Simulation summary

r2SCANh gives Zn substituting for Al in GaAlN2 [P3m1] (11.1% Zn) a computed width of the largest electronic gap close to EF of 3.667 eV and a computed highest occupied to lowest unoccupied eigenvalue gap of 0.000 eV.
PBE+D3(BJ) gives a neutral Te antisite on the Se site (site 7 of 7) in ordered WSe1.75Te0.25 [Pm] (24-site supercell) a computed width of the largest electronic gap close to EF of 0.691 eV and a computed highest occupied to lowest unoccupied eigenvalue gap of 0.691 eV.